When interstitial hydrogen near the interfaces of SiO2 on the polar basal faces of 4H-SiC (4.1 Å into the amorphous SiO2 from interface 2, the C face, (000-1), of 4H-SiC against SiO2, bonded to 1 O at charge +1, bonded to 1 Si at charge -1) is calculated with r²SCAN (remark: one site in one model; a metastable level in HSE06; the same calculation in HSE06 missed its lab check), the transition level above valence band of 4H-SiC (0/-1) is 1.71 eV.